HfTaSe4 (No. 10), nanosheet, 1-layer-thick film
functional: GGA-PBEsol
remark: doubtful: it includes the strain energy of another functional's geometry
energy of formation: -1.02 eV/atom

SnPb3CGe3 (No. 38)
functional: MACE-MPA-0 (machine-learned potential)
energy of formation: 0.53 eV/atom

A15 V3As (Pm-3n)
functional: GGA-PBEsol
energy of formation: -0.52 eV/atom

Hf2TiSe6 (No. 12)
functional: MACE-MPA-0 (machine-learned potential)
remark: doubtful: it includes the strain energy of another functional's geometry
energy of formation: -1.26 eV/atom